Q: What does r²SCAN give for Ni3Zr2 (Fdd2)?
A: The magnetic moment per atom is 0.00 Bohr magnetons per atom.

Task: estimate the r²SCAN result for BiNd2O (P4/nmm) (remark: 4f moments left out).
Answer: magnetic moment per atom 0.00 Bohr magnetons per atom

Q: What does r²SCAN give for Ba2Sb2O5 (Pnma)?
A: The magnetic moment per atom is 0.00 Bohr magnetons per atom.

Q: What does r2SCAN+rVV10 give for TlNiS (P4/nmm) (remark: the magnetic order is undecided)?
A: The magnetic moment per atom is 0.13 Bohr magnetons per atom.

Task: estimate the r2SCAN+U result for Al16Ni7CaO32 (Cm) (remark: the magnetic order is undecided).
Answer: magnetic moment per atom 0.00 Bohr magnetons per atom

Q: What does r2SCAN+rVV10 give for NiTa2S6 (C2/m)?
A: The magnetic moment per atom is 0.00 Bohr magnetons per atom.

Q: What does r2SCAN+rVV10 give for InAlSe2 (I4/mcm)?
A: The magnetic moment per atom is 0.00 Bohr magnetons per atom.

Task: estimate the r2SCAN+rVV10 result for Sn4Zn4Sr3 (Immm).
Answer: magnetic moment per atom 0.00 Bohr magnetons per atom

Task: estimate the r²SCAN result for AlRhPr (Pnma) (remark: 4f moments left out).
Answer: magnetic moment per atom 0.00 Bohr magnetons per atom

Task: estimate the r2SCAN+rVV10 result for Th7Te12 (P-6) (remark: the magnetic order is undecided).
Answer: magnetic moment per atom 0.01 Bohr magnetons per atom

Q: What does r2SCANh give for Hg3Tl2Te4 (C2/c)?
A: The magnetic moment per atom is 0.00 Bohr magnetons per atom.

Q: What does HSE06 give for W2BaO6 (C2/m)?
A: The magnetic moment per atom is 0.00 Bohr magnetons per atom.